First-principles data

Q: What does r²SCAN with HSE06's shift give for tantalum lanthanum oxide glass (Ta0.57La0.43O2.07) (remark: a learned potential made the glass)?
A: The calculated Tauc gap is 5.023 eV and the n (λ = 633 nm) is 2.053.

Q: What does r²SCAN with HSE06's shift give for Ti-Si-Zr-Ge-O glass (cation ratio Ti:Si:Zr:Ge = 30:24:24:22) (remark: a learned potential made the glass)?
A: The calculated Tauc gap is 4.470 eV and the n (λ = 633 nm) is 1.946.

Task: estimate the r²SCAN with HSE06's shift result for amorphous Ge23Ga5Se72 (remark: a learned potential made the glass; this method failed a lab check: Tauc gap, between like materials).
Answer: calculated Tauc gap 1.661 eV

Task: estimate the r²SCAN with HSE06's shift result for titanium tantalum aluminum oxide glass (Ti0.46Ta0.34Al0.2O2.07) (remark: a learned potential made the glass).
Answer: calculated Tauc gap 4.230 eV and n (λ = 633 nm) 2.130